Simulation summary

| crystal | symmetry | case | method | remark | result |
|---|---|---|---|---|---|
| Hf₃N₆NbSc₂ | C2/m, #12 | C on the N site (site 1 of 2), 1 out of 18 | DFT (PBEsol) | - | DOS near E_F (about ±0.4 eV) 0.260 states/eV per atom |
| RhPdCuAl | F-43m | neutral Cu-on-Rh antisite, 32-atom cell | r2SCAN meta-GGA | - | DOS near E_F (about ±0.4 eV) 0.260 states/eV per atom |
| C₈MoNb₂Ta₅ | Pm, #6 | - | HSE06 hybrid DFT | - | DOS near E_F (about ±0.4 eV) 0.531 states/eV per atom |
| Al₃NiRh₂ | P2/m, #10 | - | HISS | doubtful: the cells may differ in a second way, such as a distortion that only some of them made, so their differences needn't come from the stated change | DOS near E_F (about ±0.4 eV) 0.196 states/eV per atom |
| PdNi2Si3 | P4mm | Al substituting for Si (site 1 of 6), 1 in 24 | r2SCAN+SOC | - | DOS near E_F (about ±0.4 eV) 0.256 states/eV per atom |
| Mg3PdGa2Al3 | P31m | neutral Mg vacancy, 27-atom cell | rMS-RPBEl | - | DOS near E_F (about ±0.4 eV) 0.366 states/eV per atom |
| MnFe5Pd3Ni3 | Cm | - | DFT (PBEsol) | - | DOS near E_F (about ±0.4 eV) 0.825 states/eV per atom; near-E_F spin polarization -29.42 %; maximum local spin moment 3.463 Bohr magnetons |
| Hf₂IrMn | Fm3̄m, #225 | neutral missing Mn atom, simulation box of 32 atoms | DFT (PBEsol) | - | DOS near E_F (about ±0.4 eV) 0.366 states/eV per atom |